compound & space group & case & functional & remark & result \\
\hline
B20 NiSi & P213 & +4.5% uniaxial strain along [110], other dimensions held & PET-OMat-S (machine-learned potential) & - & strain energy per atom 14.97 meV atom⁻¹; σ$_{uniaxial}$ (tensile > 0) 8.654 GPa \\
NaLiTa$_{2}$O$_{6}$ & R3 & +1.5% [0001] uniaxial strain & MACE-MPA-0 (machine-learned potential) & - & strain energy per atom 1.431 meV atom⁻¹; σ$_{uniaxial}$ (tensile > 0) 2.628 GPa \\
LaTe$_{3}$ & - & two-dimensional structure, biaxial strain ε$_{∥}$ = -1% & PET-MAD-S 1.6 (machine-learned potential) & - & strain energy per atom 2.668 meV atom⁻¹; mean in-plane stress (σ$_{xx}$ + σ$_{yy}$)/2 (negative in compression) -1.785 N/m \\
HfGeSi$_{4}$N$_{8}$ & I$\bar{4}$ & uniaxially strained by +1.5% along [001], zero transverse strain & PBEsol & - & strain energy per atom 1.412 meV atom⁻¹; σ$_{uniaxial}$ (tensile > 0) 3.133 GPa \\
Ca$_{2}$AsCl & P3m1 & biaxial ε$_{∥}$ = -1.5%, (0001) plane & PBE+D3 & - & strain energy per atom 2.755 meV atom⁻¹; direction-averaged in-plane stress σ$_{ip}$ (positive for tension) -1.065 GPa \\
NaLiCu$_{2}$Se$_{2}$ & P4mm & -1.5% [001] uniaxial strain & PW91 & - & strain energy per atom 0.239 meV atom⁻¹; σ$_{uniaxial}$ (tensile > 0) -0.226 GPa \\
InAlO$_{3}$ & R32 & +2.25% [1$\bar{1}$00] uniaxial strain & LDA & - & strain energy per atom 4.253 meV atom⁻¹; σ$_{uniaxial}$ (tensile > 0) 5.790 GPa \\
L12 Ni$_{3}$Fe & Pm$\bar{3}$m & biaxial ε$_{∥}$ = -1.2%, (001) plane & EAM (force field) & - & strain energy per atom 1.684 meV atom⁻¹; direction-averaged in-plane stress σ$_{ip}$ (positive for tension) -2.111 GPa \\
YPt$_{2}$Ga$_{2}$ & I4/mmm & (110) in-plane biaxial strain of -4.5%, no out-of-plane cell relaxation & PET-OMAD-S (machine-learned potential) & - & strain energy per atom 82.13 meV atom⁻¹; direction-averaged in-plane stress σ$_{ip}$ (positive for tension) -18.91 GPa \\
TaNbVN3 & P-6 & -1.5% biaxial strain in the (0001) plane & PET-MAD-S 1.6 (machine-learned potential) & - & strain energy per atom 9.299 meV atom⁻¹; direction-averaged in-plane stress σ$_{ip}$ (positive for tension) -9.479 GPa \\
Ti$_{4}$CN$_{3}$ & Cmmm & (100) in-plane biaxial strain of +1%, no out-of-plane cell relaxation & GFN1-xTB (tight binding) & - & strain energy per atom 3.780 meV atom⁻¹; direction-averaged in-plane stress σ$_{ip}$ (positive for tension) 5.383 GPa \\
Nb$_{3}$MoSe$_{8}$ & Pmm2 & biaxial ε$_{∥}$ = -3%, (010) plane & r2SCAN & doubtful: it includes the strain energy of another functional's geometry & strain energy per atom 40.70 meV atom⁻¹ \\
Hg4ZnSe5 & R3m & +1% biaxial strain in the (0001) plane, other dimensions held & BLYP & - & strain energy per atom 2.226 meV atom⁻¹; direction-averaged in-plane stress σ$_{ip}$ (positive for tension) 1.129 GPa \\
TiRuIrAl & P4mm & +1% uniaxial strain along [110] & PBEsol & - & strain energy per atom 1.235 meV atom⁻¹; σ$_{uniaxial}$ (tensile > 0) 3.137 GPa \\
Si3Ge2Sn & Imm2 & -2.4% uniaxial strain along [100] & PBE & - & strain energy per atom 5.387 meV atom⁻¹; σ$_{uniaxial}$ (tensile > 0) -3.037 GPa \\
GaIn$_{5}$N$_{6}$ & P3m1 & biaxial ε$_{∥}$ = -1.5%, (11$\bar{2}$0) plane & PET-MAD-S 1.6 (machine-learned potential) & - & strain energy per atom 4.933 meV atom⁻¹; direction-averaged in-plane stress σ$_{ip}$ (positive for tension) -3.529 GPa \\
cristobalite-type BAsO$_{4}$ & I$\bar{4}$ & (110) in-plane biaxial strain of +3%, no out-of-plane cell relaxation & PET-MAD-S 1.6+D3(BJ) (machine-learned potential) & - & strain energy per atom 9.685 meV atom⁻¹; direction-averaged in-plane stress σ$_{ip}$ (positive for tension) 4.357 GPa \\
In$_{6}$PAs$_{3}$Sb$_{2}$ & P3m1 & biaxial ε$_{∥}$ = -2.4%, (0001) plane & SevenNet-0 (machine-learned potential) & - & strain energy per atom 6.818 meV atom⁻¹; direction-averaged in-plane stress σ$_{ip}$ (positive for tension) -1.895 GPa \\
wurtzite AlAs & - & uniaxially strained by -3.6% along [11$\bar{2}$0], zero transverse strain & r²SCAN+D4 & - & strain energy per atom 13.86 meV atom⁻¹; σ$_{uniaxial}$ (tensile > 0) -5.588 GPa \\
Bi$_{2}$Sb$_{2}$Se$_{3}$STe$_{2}$ & Pm & under +0.75% shear between [100] and [010] & LDA & - & strain energy per atom 0.152 meV atom⁻¹; shear stress τ 0.234 GPa \\
MgZn$_{4}$S$_{4}$Se & R3m & biaxial ε$_{∥}$ = +1.2%, (0001) plane & PET-MAD-S 1.6 (machine-learned potential) & - & strain energy per atom 2.410 meV atom⁻¹; direction-averaged in-plane stress σ$_{ip}$ (positive for tension) 1.556 GPa \\
FeB-type HfSi & - & biaxial ε$_{∥}$ = +0.5%, (001) plane & SevenNet-0 (machine-learned potential) & - & strain energy per atom 0.701 meV atom⁻¹; direction-averaged in-plane stress σ$_{ip}$ (positive for tension) 1.306 GPa \\
CdHgSe$_{2}$ & R3m & biaxial ε$_{∥}$ = -1%, (0001) plane & PBEsol & - & strain energy per atom 1.638 meV atom⁻¹; direction-averaged in-plane stress σ$_{ip}$ (positive for tension) -0.859 GPa \\
PdAg2ZnAl4 & Amm2 & -1.6% biaxial strain in the (010) plane & PBEsol & doubtful & strain energy per atom 1.456 meV atom⁻¹ \\